{"formula": "rhombohedral Ta2CGe", "sg": "R-3m", "xc": "GGA-PBE", "remark": "doubtful: it includes the strain energy of another functional's geometry", "formation energy [eV per atom]": -0.38}
{"formula": "orthorhombic NiCoB", "sg": "Fmmm", "xc": "GGA-PBEsol", "formation energy [eV per atom]": -0.31}
{"formula": "ScAl5N6", "sg": "R32", "xc": "revPBE", "formation energy [eV per atom]": -1.19}
{"formula": "hexagonal CuBaP", "sg": "P63/mmc", "xc": "GGA-PBE", "remark": "doubtful: it includes the strain energy of another functional's geometry", "formation energy [eV per atom]": -0.74}
{"formula": "trigonal ordered ZnSe0.5Te0.5", "sg": "P3m1", "xc": "GGA-PBE", "formation energy [eV per atom]": -0.56}
{"formula": "tetragonal CoTiSr2O6", "sg": "P4/mmm", "xc": "GGA-PBEsol", "formation energy [eV per atom]": -2.55}
{"formula": "hexagonal Au4C2N3F3", "sg": "P-62m", "xc": "r2SCAN+D4", "remark": "doubtful: it includes the strain energy of another functional's geometry", "formation energy [eV per atom]": 0.52}
{"formula": "rhombohedral ordered Sn0.375Ge0.0625Si0.5625", "sg": "R3m", "xc": "RPBE", "formation energy [eV per atom]": 0.16}
{"formula": "trigonal Sc2InN3", "sg": "P3m1", "xc": "PET-OMAD-S (machine-learned potential)", "formation energy [eV per atom]": -1.16}
{"formula": "SnSiO3", "sg": "Pm-3m", "xc": "GGA-PBE", "formation energy [eV per atom]": -1.72}
{"formula": "double perovskite ReNaBa2O6", "xc": "DFT-LDA", "remark": "doubtful: it includes the strain energy of another functional's geometry", "formation energy [eV per atom]": -2.63}
{"formula": "trigonal SbBN2", "sg": "P3m1", "xc": "DFT-LDA", "remark": "doubtful: it includes the strain energy of another functional's geometry", "formation energy [eV per atom]": 0.22}
{"formula": "rhombohedral Zn2CdCa2O5", "sg": "R3m", "xc": "GGA-PBE", "formation energy [eV per atom]": -1.83}
{"formula": "Tb3FeGaS7", "sg": "P63", "xc": "GGA-PBE", "formation energy [eV per atom]": -1.76}
{"formula": "TlLaTa2O7", "sg": "P4/mmm", "xc": "SevenNet-l3i5 (machine-learned potential)", "formation energy [eV per atom]": -2.76}
{"formula": "tetragonal InB5Al2N8", "sg": "I-4m2", "xc": "PET-OMat-S (machine-learned potential)", "formation energy [eV per atom]": -0.63}
{"formula": "Cd2ZnS2Se", "sg": "Imm2", "xc": "GGA-PBEsol", "formation energy [eV per atom]": -0.65}
{"formula": "monoclinic Ta2W2GeSi7", "sg": "Pm", "xc": "GGA-PBEsol", "formation energy [eV per atom]": -0.43}
{"formula": "CdHg2ZnTe4", "sg": "Pmm2", "xc": "PBEsol+D3(BJ)", "remark": "doubtful: it includes the strain energy of another functional's geometry", "formation energy [eV per atom]": -0.16}
{"formula": "rhombohedral Hg3Mg3BeS7", "sg": "R3m", "xc": "GGA-PBE", "formation energy [eV per atom]": -0.80}
{"formula": "tetragonal TiZr2HfO8", "sg": "P-42m", "xc": "r²SCAN", "remark": "doubtful: it includes the strain energy of another functional's geometry", "formation energy [eV per atom]": -3.70}
{"formula": "ferroelectric lithium metatantalate", "sg": "R3c", "xc": "GGA-PBE", "formation energy [eV per atom]": -2.71, "observed": "formation enthalpy -1419.2 kJ/mol, or -2.9418 eV/atom (hexagonal, 298 K)"}
{"formula": "Ba3Pb2O7", "sg": "I4/mmm", "xc": "LAK", "remark": "doubtful: it includes the strain energy of another functional's geometry", "formation energy [eV per atom]": -2.11}
{"formula": "orthorhombic ordered AlP0.75Sb0.25", "sg": "Amm2", "xc": "GGA-PBE", "formation energy [eV per atom]": -0.45}
{"formula": "trigonal TaSiC2", "sg": "P3m1", "xc": "SevenNet-0 (machine-learned potential)", "formation energy [eV per atom]": -0.16}
{"formula": "orthorhombic CrBiKO3", "sg": "Imm2", "xc": "GGA-PBE", "remark": "doubtful: it includes the strain energy of another functional's geometry", "formation energy [eV per atom]": -1.23}
{"formula": "cubic Cr3Te", "sg": "Fm-3m", "xc": "DFT-LDA", "remark": "doubtful", "formation energy [eV per atom]": 0.41}
{"formula": "tetragonal NbTiSr2O6", "sg": "P4/mmm", "xc": "GGA-PBE", "formation energy [eV per atom]": -3.00}
{"formula": "orthorhombic VZrHfN3", "sg": "Imm2", "xc": "GGA-PBEsol", "formation energy [eV per atom]": -1.66}
{"formula": "CuHgMnO4", "sg": "Cmcm", "xc": "PBE+U", "formation energy [eV per atom]": -0.96}
{"formula": "KNaCo4Se4", "sg": "C2/m", "xc": "GGA-PBE", "formation energy [eV per atom]": -0.43}
{"formula": "tetragonal SeMoO6", "sg": "P4/mmm", "xc": "DFT-LDA", "formation energy [eV per atom]": -1.05}